First-principles data

With r²SCAN+rVV10, we obtain for a 2-atom Pd cluster on α-cristobalite SiO2(101) with 2.4 OSiMe3 and 2.4 OH per nm² (lowest heaped or upright form) (remark: may include a change of the surface itself; an atom lies within the surface) a d_min(Pd-Pd) in the cluster of 2.52 angstrom, a shortest interatomic distance to H in the surface of 1.91 angstrom, a sum of the Bader charges of the cluster atoms of 0.03 e, a Hirshfeld net spin population N↑ − N↓ of the cluster of 0.0 μB and an adhesion energy relative to the free cluster frozen in its supported geometry (positive = bound) of 2.10 eV.

With HSE06, we obtain for the complex formed by scandium on the hafnium site and interstitial hydrogen in monoclinic hafnium dioxide (in its lowest form at each charge) (remark: the pair may not be bound; not checked against measurements) a charge-state transition level (0/2-) referenced to the VBM of 4.37 eV, a pressure dependence of the (0/-2) level above EV, d(ET − EV)/dP of 14 meV/GPa and a pressure coefficient of the energy separation from the (0/-2) level up to the CBM of -13 meV/GPa.

With RPBE on r²SCAN geometries, we obtain for Ga on Ta's site in amorphous Ta50N32O18 (mean over sites) (remark: not checked against measurements; a learned potential made the glass; only 2 sites gave a value; sites were chosen for an easy hop of the host's atom) a vacancy binding energy, Eb, with a neighbouring Ta vacancy (positive if attractive) of -0.11 eV and a Q − Q_self for the vacancy hop, with Ta as the self-diffusing atom (barrier difference less binding) of -0.81 eV.

With r²SCAN+rVV10//rev-vdW-DF2, we obtain for the reaction H2O* → OH* + H* on Mo(110) precovered with 2.3 (EtCp) per nm² (1.75 nm² cell) (remark: the same calculation in rev-vdW-DF2 missed its lab check on clean surfaces' barriers; the clean surface's cell may differ in width) a change in apparent activation energy relative to the clean surface, both measured from the gas phase of 0.16 eV.

Calculations on the complex formed by aluminum on the hafnium site and tungsten on the hafnium site in hafnium zirconate (space group Pc, No. 7) (polar orthorhombic phase, Hf and Zr in alternate (001) planes, charge 0, spin 1/2, about C1 symmetry) with PBEsol on HSE06 geometries yield a spin population summed over all Al atoms of 0.00 electrons, a spin population summed over all Hf atoms of 0.01 electrons, a spin population summed over all O atoms of 0.25 electrons, a spin population summed over all W atoms of 0.68 electrons and a spin population summed over all Zr atoms of 0.06 electrons.

With ωB97X-D3(BJ), we obtain for the vapor-phase protolysis NiCl2 + CH3CH(CH3)OH -> Ni(CH3CH(CH3)O)Cl + HCl a ΔrS(298 K, 1 bar) of 0.8 J/(mol K) and a ΣZPE(products) − ΣZPE(reactants) of -11.7 kJ/mol.

With harmonic transition-state theory on r²SCAN+rVV10//rev-vdW-DF2, we obtain for SiH3Cl(ads) → SiH2Cl(ads) + H(ads) on MoSi2(112) (tetragonal, Si termination, F precoverage 16.9 nm⁻²) (1.24 nm² cell) (remark: the same calculation in rev-vdW-DF2 missed its lab check on clean surfaces' barriers; the surface itself rearranges; the layer has a lower arrangement that the search missed; the layer rearranges into a higher form than its reference, and a lower one may exist; may include a further rebuilding of the surface) a log10 of the forward rate constant in s⁻¹ at 200 °C of -6.1, a log10 of the forward rate constant in s⁻¹ at 300 °C of -3.1 and a log10 of the forward rate constant in s⁻¹ at 400 °C of -1.0.

With PBEsol on HSE06 geometries, we obtain for Sn on Si's site next to interstitial Ni in diamond cubic Si (space group Fd-3m) (charge +1, spin 1/2, about Cs symmetry, nucleus: Si with 1 Ni at 2.26 Å and 4 Si at 2.34 to 2.47 Å, 2.26 Å from the atom with the most spin) (remark: sensitive to the k-mesh; the isotropic part lacks core polarization) an isotropic hyperfine constant a(²⁹Si) of -4.12 MHz and an A_dip(²⁹Si) (A∥ = A_iso + 2A_dip) of -5.42 MHz.

With DD-PBE0 on HSE06 geometries, we obtain for the complex formed by hafnium on the aluminum site and sulfur on the nitrogen site in aluminium nitride (charge +1, spin 1/2, about Cs symmetry, nucleus: Al with 3 N at 1.85 to 1.86 Å and 1 S at 2.21 Å, 3.83 Å from the atom with the most spin) a ²⁷Al quadrupolar coupling constant of 11.3 MHz and a Voronoi spin population of the atom of 0.024 electrons.

With HSE06-D3(BJ)//r²SCAN+rVV10, we obtain for the reaction Hf* + 4 F* + 2 Si(CH3)3(OCH3)(g) → Hf vacancy + HfF2(OCH3)2(g) + 2 SiF(CH3)3(g) at a top Hf atom (originally bonded to 6 F) on (-111) surface of HfF4 (1.78 nm² cell) (remark: r2SCAN+rVV10 missed its lab check on which materials etch) an energy of the overall reaction per atom removed of 2.49 eV.

Calculations on one impact of a neutral 5 eV O atom on free-standing single-layer hexagonal BN (incident along the normal, on a line that passes 0.71 Å from B at the top and 0.73 Å from N at the top, slab at 0 K, at the moment of the greatest force on the projectile) with PBEsol on r²SCAN geometries (remark: not checked against measurements; one trajectory, not a mean) yield a potential energy change ΔE_pot from the resting slab and far-off projectile of 1.06 eV.

Calculations on an In atom (bonded to 5 O at 2.07 to 2.25 Å) in amorphous In-Ga-Zn-O (In:Ga:Zn = 2:1:3) (defect-free, quenched sample 5) with r²SCAN with semicore states (remark: such values missed their lab check, which had only other elements; a learned potential made the glass) yield a C_Q(¹¹⁵In) of 252 MHz.

With GGA-PBEsol, we obtain for the band of the antisymmetric C-H stretch of CH3 bonded to Si (6 modes per cell) at the reacting site after the step SiMe3(NMe2) → SiMe3* + NMe2* on (2×2)-O/Ru(0001), 0.25 ML in hcp hollow sites (1.0 nm² cell) (remark: not checked against measurements; the product may have lower forms) an IR band intensity per simulation cell (electric field along the surface normal) of 8.9 km/mol.

Calculations on the short-circuited Mo(110)/Pca2_1-Hf0.5Zr0.5O2(001)/Mo(110) heterostructure (8 cation planes thick, ordered alloy, bcc Mo strained to fit the film, abrupt single-domain model, polarization counted from cubic fluorite, with Nb in place of the metal of the electrode's first plane at its top interface) with RPBE on r²SCAN+rVV10 geometries (remark: not checked against measurements) yield an up-minus-down polarization difference in n-type SBH, averaged over both electrodes of 0.04 eV and an areal energy difference ΔE/A (polarised up minus polarised down) of 0.39 J/m2.

Calculations on the etch step *Al + *OH + HF(g) → *Al-F + H2O(g) (HF turning OH into H2O) on a-Al2O3, surface OH number density = 7.2 per nm² (1.11 nm² cell) with ωB97M-V//r²SCAN+rVV10 (remark: not checked against measurements; a barrierless path may exist; a better way to the gas may need less; one patch of a glass that a learned potential made; other bonds change too; the surface is metastable, as it has a lower form) yield an overall activation energy with desorption included, taken as the largest climb from any state to a later one of 0.94 eV.

Calculations on the reaction N-H* + Ga(NMe2)3 → N-Ga(NMe2)2* + HNMe2 (first ligand exchange) on GaN(10-10) surface terminated by one NH2 per top-layer Ga and one H per top-layer N (0.99 nm² cell) with transition-state theory on ωB97M-V//r²SCAN+rVV10 (remark: r2SCAN+rVV10 missed its lab check on barriers; the products lie above the transition state) yield a log10 of the rate constant in s⁻¹ from the adsorbed state at 100 °C of 1.7, a log10 of the rate constant in s⁻¹ from the adsorbed state at 200 °C of 4.1, a log10 of the rate constant in s⁻¹ from the adsorbed state at 300 °C of 5.7 and a log10 of the rate constant in s⁻¹ from the adsorbed state at 400 °C of 6.8.